Within DFT-PBE, the (010) face of Si3Ge [Imm2, No. 44] (19.3 Å film, hydrogen-capped) is found to have a surface energy referenced to the bulk and molecular H2 of 0.196 J/m2.
Within DFT-PBEsol, a neutral Na antisite on the Cu site in Na2Cu2TeO6 [C2/m, No. 12] (33-atom cell) is found to have a total spin moment ms of the cell of 0.000 μB and a largest local spin magnetic moment μ_spin of 0.535 μB.
Within PBE+D3(BJ), a 2D sheet of In2GaSe3 [P1, No. 1] (2 layers) is found to have a VBM depth below vacuum of 5.57 eV.
As-site Si (site 4 of 4) in In2Al3As4Sb [Cm, No. 8] (1 in 12) was studied in DFT-PBE, where its lattice parameter along the a axis equals 7.278 Å, its unit-cell parameter b equals 4.227 Å, its lattice parameter c equals 17.70 Å, its ⟨d⟩ from the doped site to its 4 NNs equals 2.470 Å and its change in cell volume per atom equals -0.687 %.
Within DFT (LDA), the (100) face of HfTi5N6 [C2/m, No. 12] (4.5 Å film) is found to have a surface energy γ of 3.37 J/m2.
The (110) face of rock-salt calcium oxide [Fm-3m, No. 225] (8.6 Å film) was studied in PBE+D3(BJ), where its VBM depth below vacuum equals 3.52 eV.
Within DFT-PBE, the (110) face of niobium [Im-3m, No. 229] (9.4 Å film) is found to have a N(E) within ~0.2 eV of EF of 1.337 states/eV per atom.
Within HSE06@PBE, Mg3ZnO4 [Pmm2, No. 25] (under +0.75% of biaxial strain in the (010) plane ({0001} on the underlying hexagonal axes)) is found to have a calculated largest energy gap near the Fermi level of 3.583 eV and a calculated energy gap between occupied and unoccupied states of 3.583 eV.
A 2D sheet of SnZrF6 [P2/c, No. 13] (1 layer) was studied in DFT (LDA), where its VBM depth below vacuum equals 7.15 eV.
Within DFT-PBE, In3AlGa2Zn3O12 [Cm, No. 8] is found to have a ΔE_mix vs. R3m InGaZnO4 and R3m InAlZnO4 of -1.630 meV atom⁻¹.
Mg-site Cu in MgPbO3 [R3c, No. 161] (1 in 8) was studied in WC, where its total spin moment ms of the cell equals 1.074 μB and its largest local spin magnetic moment μ_spin equals 0.638 μB.
Ag8O3F [P-3m1, No. 164] was studied in SevenNet-l3i5 (machine-learned potential), where its volume per atom equals 15.0 A^3/atom.
The (100) surface of TaNbO5 [Pmn21] (5.7 Å film) was studied in DFT-PBEsol, where its VBM depth below vacuum equals 5.90 eV.
Mo-site vanadium in TiMoTe4 [P-6m2, No. 187] (1 in 4) was studied in rev-vdW-DF2, where its lattice parameter along the a axis equals 3.639 Å, its lattice parameter c equals 13.64 Å, its ⟨d⟩ from the doped site to its 6 NNs equals 2.709 Å and its change in cell volume per atom equals -0.086 %.
Within r2SCAN+D3(BJ)-ATM, a 2D sheet of NbMoReS6 [Cm, No. 8] (2 layers) is found to have a hole conductivity effective mass (directional harmonic mean) of 1.569 m_0.
Within DFT-PBE, a neutral O vacancy (site 7 of 9) in LaYO3 [P1] (30-atom cell, from the pure elements) is found to have a ΔEf of 6.55 eV.